DFT results

With r2SCAN, we obtain for calcium dialuminate (C2/c) an Al–O nearest-neighbor distance of 1.73 Å and a Ca–O nearest-neighbor distance of 2.31 Å.
With r2SCAN+rVV10, we obtain for Ag1 P2 Sc1 Se6 (P-31c) a P–Se nearest-neighbor distance of 2.19 Å, a Sc–Se nearest-neighbor distance of 2.72 Å and an Ag–Se nearest-neighbor distance of 2.89 Å.
With r2SCAN+rVV10, we obtain for AuGaI2Br2 (P1) a Ga–Br nearest-neighbor distance of 2.32 Å and an Au–I nearest-neighbor distance of 2.57 Å.
Calculations on B21 Cs1 Na8 O36 (I-4) with r2SCAN yield a B–O nearest-neighbor distance of 1.34 Å, a Na–O nearest-neighbor distance of 2.27 Å and a Cs–O nearest-neighbor distance of 3.52 Å.
With r2SCAN+rVV10, we obtain for the copper gold bromide CuAuBr₄ (C2/c) a Cu–Br nearest-neighbor distance of 2.43 Å and an Au–Br nearest-neighbor distance of 2.47 Å.
Calculations on LuNiO3 (Imma) with r2SCAN yield a Ni–O nearest-neighbor distance of 1.90 Å and a Lu–O nearest-neighbor distance of 2.17 Å.
Calculations on SmMnSi2 (Cmcm) with r2SCAN yield a nearest-neighbour Si–Si distance of 2.35 Å, a Mn–Si nearest-neighbor distance of 2.43 Å and a Sm–Si nearest-neighbor distance of 3.09 Å.
With r2SCAN+rVV10, we obtain for C10H8Cl2N2OPb (C2) a N–Pb nearest-neighbor distance of 2.64 Å.
With r2SCAN+rVV10, we obtain for the thallium actinium iodide TlAcI (R-3m) a nearest-neighbour Tl–Tl distance of 2.98 Å, a Tl–Ac nearest-neighbor distance of 3.28 Å and an Ac–I nearest-neighbor distance of 3.43 Å.
With r2SCAN+rVV10, we obtain for Li2SnGeCl6 (R3) a Ge–Cl nearest-neighbor distance of 2.41 Å, a Li–Cl nearest-neighbor distance of 2.41 Å and a Sn–Cl nearest-neighbor distance of 2.60 Å.
Calculations on the barium indium oxide BaIn₂O₄ (P2₁/c) with r2SCAN yield an In–O nearest-neighbor distance of 2.06 Å and a Ba–O nearest-neighbor distance of 2.59 Å.
Calculations on the iron indium oxide Fe₂InO₄ (C2/m) with r2SCAN+U yield a Fe–O nearest-neighbor distance of 1.96 Å and an In–O nearest-neighbor distance of 2.21 Å.
Calculations on the nickel manganese oxide NiMn₂O₆ (P-31m) with r2SCAN yield a Mn–O nearest-neighbor distance of 1.86 Å and a Ni–O nearest-neighbor distance of 1.99 Å.
Calculations on Sc3 Se2 Si1 (C2/c) with r2SCAN yield a Sc–Si nearest-neighbor distance of 2.66 Å and a Sc–Se nearest-neighbor distance of 2.73 Å.
Calculations on Cs1 F1 Hg1 I2 (P2₁/m) with r2SCAN+rVV10 yield a Hg–F nearest-neighbor distance of 2.12 Å, a Hg–I nearest-neighbor distance of 2.68 Å and a Cs–F nearest-neighbor distance of 2.83 Å.
Calculations on the yttrium bismuth chloride YBiCl₆ (C2) with r2SCAN+rVV10 yield an Y–Cl nearest-neighbor distance of 2.64 Å and a Bi–Cl nearest-neighbor distance of 2.72 Å.